Simulation summary

r2SCAN run on amorphous Ga-Zn-O with Ga:Zn = 1:1, O atom (bonded to 1 Ga and 3 Zn; 3.04 Å from the defect) at an O vacancy (charge 0; the missing O was bonded to 1 Ga and 2 Zn; nearest metals Zn at 1.4 Å, Ga at 1.7 Å, Zn at 1.9 Å, Ga at 3.1 Å and Ga at 3.4 Å) (remark: such values missed their lab check; a learned potential made the glass) finished: ¹⁷O quadrupolar coupling constant C_Q = 2.99 MHz, η_Q = 0.55
r2SCAN with semicore states run on amorphous In-Zn-O with In:Zn = 1:5, O atom (bonded to 4 Zn at 1.95 to 2.11 Å), defect-free quenched configuration #5 (remark: such values missed their lab check; a learned potential made the glass) finished: ¹⁷O quadrupolar coupling constant C_Q = 3.40 MHz
LAK on r2SCAN geometries run on amorphous In-Zn-O with In:Zn = 5:1, O atom (neighbours In at 2.11 Å (which has 5 O), In at 2.16 Å (5 O), In at 2.18 Å (6 O), In at 2.49 Å (6 O); 3.35 Å from the defect) at an O vacancy with one H 2.8 Å away (charge -1; as H on metal; the missing O was bonded to 2 In and 1 Zn; the metals nearest to the vacant site are In at 1.8 Å, Zn at 1.9 Å, In at 2.5 Å, Zn at 2.7 Å and In at 3.6 Å) (remark: such values missed their lab check; a learned potential made the glass; it may ionize in a larger cell; metals trap two of the electrons, and in HSE06 such forms are almost never as stable as charge +1) finished: ¹⁷O quadrupolar coupling constant C_Q = -1.87 MHz, η_Q = 0.64
r2SCAN with semicore states run on amorphous Ga-Zn oxide (Ga:Zn = 1:2), O atom (bonded to 1 Ga and 2 Zn at 1.79 to 1.93 Å), defect-free, quenched sample 6 (remark: such values missed their lab check; a learned potential made the glass) finished: ¹⁷O quadrupolar coupling constant C_Q = 4.62 MHz
r2SCAN run on amorphous In2O3, O atom (bonded to 4 In; 2.85 Å from the defect) at interstitial H (charge -1; as a hydroxyl; nearest metals In at 2.6 Å, In at 2.7 Å, In at 2.7 Å, In at 2.7 Å and In at 2.9 Å) (remark: such values missed their lab check; a learned potential made the glass; it may ionize in a larger cell; metals trap two of the electrons, and in HSE06 such forms are almost never as stable as charge +1) finished: ¹⁷O quadrupolar coupling constant C_Q = 1.32 MHz, η_Q = 0.58
HSE06 on r2SCAN geometries run on amorphous Ga2O3, O atom (neighbours Ga at 1.75 Å (which has 4 O), Ga at 1.82 Å (3 O); 2.9 Å from the defect) at an O vacancy holding one H (charge -1; as H on metal; the missing O was bonded to 3 Ga; nearest metals Ga at 1.9 Å, Ga at 1.9 Å, Ga at 2.0 Å, Ga at 2.6 Å and Ga at 3.2 Å) (remark: such values missed their lab check; a learned potential made the glass; metals trap two of the electrons; the sign means little, as η is near 1) finished: ¹⁷O quadrupolar coupling constant C_Q = -5.30 MHz, η_Q = 0.93
r2SCAN run on amorphous In-Ga oxide (In:Ga = 2:1), O atom (bonded to 4 In; 2.32 Å from the defect) at an O vacancy (charge +2; the missing O was bonded to 4 In; nearest metals In at 2.2 Å, In at 2.4 Å, In at 2.6 Å, In at 2.7 Å and In at 3.5 Å) (remark: such values missed their lab check; a learned potential made the glass) finished: ¹⁷O quadrupolar coupling constant C_Q = -3.39 MHz, η_Q = 0.46
HSE06 on r2SCAN geometries run on amorphous 2:1:3 indium-gallium-zinc oxide, O atom (bonded to 3 In and 1 Zn; 3.31 Å from the defect) at an O vacancy (charge 0; the missing O was bonded to 2 In, 1 Ga and 1 Zn; nearest metals In at 2.3 Å, In at 2.4 Å, Zn at 2.5 Å, Ga at 3.0 Å and Zn at 3.2 Å) (remark: such values missed their lab check; a learned potential made the glass) finished: ¹⁷O quadrupolar coupling constant C_Q = 3.01 MHz